Calculated properties

[r²SCAN+U] Fe3Am(BO3)4 in C2: hole effective mass along the a axis = 34 m0
[r²SCAN+rVV10] tetragonal AuInSe₂ in I4̄2m, No. 121: m* of holes parallel to the (001) plane = 3.4 m0, m_h* along c = 0.57 m0
[r²SCAN+rVV10] monoclinic Ag₃Br₇Tc in Cm, No. 8: hole effective mass along the b axis = 1.0 m0, effective hole mass 22° away from the [101] direction = 3.2 m0, effective hole mass 5° away from the [101̄] direction = 5.7 m0
[r²SCAN+rVV10] DyTmH2Cl4 in P-6m2: m* of holes parallel to the (001) plane = 2.3 m0, m_h* along c = 1.4 m0